Calculations on an In atom (neighbours O at 2.05, 2.09, 2.24 and 2.34 Å; H at 1.75 Å; nearest metal In at 3.17 Å; 1.75 Å from the defect) at an O vacancy holding two H (charge 0; as two H on metals; the missing O was bonded to 2 In and 1 Zn; nearest metals In at 2.0 Å, In at 2.4 Å, Zn at 3.2 Å, Ga at 3.3 Å and Ga at 3.6 Å) in a-InGaZnO4 with LAK ΔSCF on r2SCAN geometries (remark: not checked against measurements; a learned potential made the glass) yield an EB(In 3d) − ⟨EB(In 3d, defect-free film)⟩ of 0.24 eV.